First-principles data

At the VASP (PBE) level, Pd on Pd(100) at +2% strain, at 440 K and 0.5 ML/s shows an activation energy for terrace diffusion of 0.761 eV, an E_a for step descent of 0.899 eV, a common logarithm of the number of islands per square centimeter of 12.79, an uncovered seed fraction at 1 ML of 28.9 % and a proportion of atoms entering the seed by place exchange of 0.0 %.
At the VASP (PBE) level, the Pd(100) surface kept at 400 K and dosed with gold at 0.1 ML/s shows an activation energy for terrace diffusion of 0.601 eV, an E_a for step descent of 0.497 eV, a common logarithm of the number of islands per square centimeter of 12.15, an uncovered seed fraction at 1 ML of 1.08 % and a proportion of atoms entering the seed by place exchange of 0.6 %.